manganese(IV) oxide (MnO2) (space group No. 58), neutral Li in an interstitial position, 24-atom supercell by TM -> D(E) averaged from about 0.4 eV below to about 0.4 eV above EF 0.183 states/eV per atom, net magnetic moment of the simulation cell (spin only) 0.024 Bohr magnetons, maximum spin magnetic moment on a single atom 2.524 Bohr magnetons
CoFeSb2Ti2 (space group No. 115), substitutional W impurity at the Ti site, 1/8 substitution by DFT (PBEsol) -> substitution energy 0.7 eV
CoNbGe2 (space group P4/nmm), neutral Nb vacancy, 32-atom cell, from the pure elements by DFT (PBEsol) -> formation energy E_f 2.5 eV
Ga8MnZn4 (space group No. 71) by DFT (r2SCAN) -> D(E) averaged from about 0.4 eV below to about 0.4 eV above EF 0.372 states/eV per atom, DOS spin polarization near EF -22.07 %, maximum spin magnetic moment on a single atom 3.280 Bohr magnetons
Pt3Sn (space group P63/mmc), (0001) surface, 4.6 Å film by HSE12s -> calculated band gap 0.0 eV
L21 AlCu2Ti, substitutional In impurity at the Al site, 1/8 substitution by vdW-DF2 -> D(E) averaged from about 0.4 eV below to about 0.4 eV above EF 0.492 states/eV per atom
AsGa4PSb2 (space group No. 38), neutral Ga-site vacancy (next to 1 As, 1 P and 2 Sb), 32-atom supercell, referenced to the pure elements by hybrid DFT (HSE06) (remark: doubtful: it includes the strain energy of another functional's geometry) -> formation energy E_f 3.2 eV
CuMo4NbPt2 (space group No. 115) by DFT (PBEsol) -> D(E) averaged from about 0.4 eV below to about 0.4 eV above EF 0.757 states/eV per atom